Calculated properties

| Compound | Symmetry | Method | Result |
|---|---|---|---|
| Ra2AmWO6 | Fm-3m, cubic | r2SCAN+U | oxygen 2p occupation number per atom 4.9; occupied O 2p band centre relative to E_F -4.85 eV |
| Ag3Pb2PaSe6 | C2/m, monoclinic | r2SCAN+rVV10 | protactinium 5f occupation number per atom 1.7; occupied Pa 5f band center relative to the valence band maximum -1.41 eV; selenium 4p occupation number per atom 4.6; occupied Se 4p band center relative to the valence band maximum -2.77 eV |
| Hg2TeI | Ima2, orthorhombic | r2SCAN+rVV10 | mercury 5d occupation number per atom 10; occupied Hg 5d band centre relative to E_F -7.25 eV; tellurium 5s occupation number per atom 1.9; occupied Te 5s band centre relative to E_F -12.22 eV; tellurium 5p occupation number per atom 4.5; occupied Te 5p band centre relative to E_F -3.65 eV |
| V2S3 | P-1 | DFT-r2SCAN | vanadium 3d occupation number per atom 3.7; occupied V 3d band centre relative to E_F -2.35 eV; sulfur 3p occupation number per atom 4.6; occupied S 3p band centre relative to E_F -3.81 eV |
| Hf2RuSi2 | C2/m | DFT-r2SCAN | hafnium 5d occupation number per atom 3.1; occupied Hf 5d band centre relative to E_F -2.56 eV; ruthenium 4d occupation number per atom 7.5; occupied Ru 4d band centre relative to E_F -3.06 eV; silicon 3p occupation number per atom 2.9; occupied Si 3p band centre relative to E_F -3.88 eV |
| Hf4Co2In4Sn | P2/m, monoclinic | DFT-r2SCAN | indium 5p occupation number per atom 2.2; occupied In 5p band centre relative to E_F -3.32 eV; tin 5s occupation number per atom 1.3; occupied Sn 5s band centre relative to E_F -7.86 eV; tin 5p occupation number per atom 2.7; occupied Sn 5p band centre relative to E_F -3.51 eV |
| Ra2NbMoO6 | Fm-3m, cubic | r2SCAN+U | niobium 4d occupation number per atom 2.7; occupied Nb 4d band center relative to the valence band maximum -4.81 eV; molybdenum 4d occupation number per atom 4.1; occupied Mo 4d band center relative to the valence band maximum -3.13 eV; oxygen 2p occupation number per atom 5.1; occupied O 2p band center relative to the valence band maximum -3.50 eV |
| C2H5IN6PbS | P21/c, monoclinic | r2SCAN+rVV10 | nitrogen 2p occupation number per atom 3.6; occupied N 2p band center relative to the valence band maximum -5.96 eV; hydrogen 1s occupation number per atom 0.5; occupied H 1s band center relative to the valence band maximum -8.05 eV; sulfur 3p occupation number per atom 4.3; occupied S 3p band center relative to the valence band maximum -2.17 eV |
| TlMoF4 | C2/c, monoclinic | r2SCAN+U | fluorine 2p occupation number per atom 5.6; occupied F 2p band center relative to the valence band maximum -4.42 eV |
| La3Rh7Pd2 | R-3m, rhombohedral | DFT-r2SCAN | palladium 4d occupation number per atom 9.2; occupied Pd 4d band centre relative to E_F -3.01 eV |
| RbSnS3 | P-1, triclinic | r2SCAN+rVV10 | rubidium 4p occupation number per atom 6.0; occupied Rb 4p band center relative to the valence band maximum -10.24 eV; tin 5s occupation number per atom 1.2; occupied Sn 5s band center relative to the valence band maximum -7.97 eV; tin 5p occupation number per atom 2.0; sulfur 3p occupation number per atom 4.7 |
| C12H24Cl2N4NiO18Sr2 | P-1 | r2SCAN+U+rVV10 | nickel 3d occupation number per atom 8.2; occupied Ni 3d band center relative to the valence band maximum -2.46 eV; carbon 2p occupation number per atom 2.1; occupied C 2p band center relative to the valence band maximum -5.47 eV; oxygen 2p occupation number per atom 4.9; occupied O 2p band center relative to the valence band maximum -3.60 eV |
| Ti10CrSb5 | I422, tetragonal | DFT-r2SCAN | antimony 5p occupation number per atom 3.8; occupied Sb 5p band centre relative to E_F -3.89 eV |
| C13H16ClN3O2S | P-1, triclinic | r2SCAN+rVV10 | nitrogen 2p occupation number per atom 3.5; occupied N 2p band center relative to the valence band maximum -5.66 eV; sulfur 3p occupation number per atom 4.4; occupied S 3p band center relative to the valence band maximum -1.39 eV; chlorine 3p occupation number per atom 5.1; occupied Cl 3p band center relative to the valence band maximum -3.62 eV |
| Sr2SbO2Te2 | C2/m, monoclinic | r2SCAN+rVV10 | antimony 5s occupation number per atom 1.6; occupied Sb 5s band centre relative to E_F -8.54 eV; antimony 5p occupation number per atom 2.1; occupied Sb 5p band centre relative to E_F -4.89 eV; oxygen 2p occupation number per atom 5.2; occupied O 2p band centre relative to E_F -3.15 eV |
| C18H16Br2N4 | P21/c, monoclinic | r2SCAN+rVV10 | carbon 2p occupation number per atom 2.8; occupied C 2p band center relative to the valence band maximum -5.08 eV; hydrogen 1s occupation number per atom 0.7; occupied H 1s band center relative to the valence band maximum -5.71 eV; nitrogen 2p occupation number per atom 3.3; occupied N 2p band center relative to the valence band maximum -3.74 eV |
| VWCr2 | F-43m, cubic | DFT-r2SCAN | vanadium 3d occupation number per atom 3.9; occupied V 3d band centre relative to E_F -1.62 eV; tungsten 5d occupation number per atom 5.1; occupied W 5d band centre relative to E_F -2.32 eV; chromium 3d occupation number per atom 5.1; occupied Cr 3d band centre relative to E_F -1.94 eV |
| RuRhGaSn | F-43m, cubic | DFT-r2SCAN | ruthenium 4d occupation number per atom 7.6; occupied Ru 4d band centre relative to E_F -2.66 eV; rhodium 4d occupation number per atom 8.5; occupied Rh 4d band centre relative to E_F -3.28 eV; gallium 4s occupation number per atom 1.1; occupied Ga 4s band centre relative to E_F -7.90 eV |
| YV2Pd9 | P4/mmm, tetragonal | DFT-r2SCAN | yttrium 4d occupation number per atom 2.0; occupied Y 4d band centre relative to E_F -3.05 eV; vanadium 3d occupation number per atom 3.6; occupied V 3d band centre relative to E_F -1.93 eV; palladium 4d occupation number per atom 9.3; occupied Pd 4d band centre relative to E_F -3.00 eV |
| YAgAu2Ga2 | P-3m1, trigonal | DFT-r2SCAN | gallium 4s occupation number per atom 1.3; occupied Ga 4s band centre relative to E_F -6.80 eV; gallium 4p occupation number per atom 2.5; occupied Ga 4p band centre relative to E_F -3.39 eV |
| ScMn4As2 | P42/mnm | DFT-r2SCAN | arsenic 4p occupation number per atom 4.1; occupied As 4p band centre relative to E_F -4.72 eV |
| GaPBr | R-3m, rhombohedral | r2SCAN+rVV10 | gallium 4s occupation number per atom 1.0; occupied Ga 4s band center relative to the valence band maximum -7.69 eV; gallium 4p occupation number per atom 1.8; phosphorus 3p occupation number per atom 3.6; bromine 4p occupation number per atom 5.3; occupied Br 4p band center relative to the valence band maximum -2.04 eV |
| Ti2Ru3Ga | P-3m1 | DFT-r2SCAN | gallium 4p occupation number per atom 2.3; occupied Ga 4p band centre relative to E_F -3.37 eV |
| Ru2TaSn | I4/mmm | DFT-r2SCAN | ruthenium 4d occupation number per atom 7.5; occupied Ru 4d band centre relative to E_F -3.31 eV; tantalum 5d occupation number per atom 3.7; occupied Ta 5d band centre relative to E_F -3.88 eV; tin 5s occupation number per atom 1.2; occupied Sn 5s band centre relative to E_F -9.64 eV |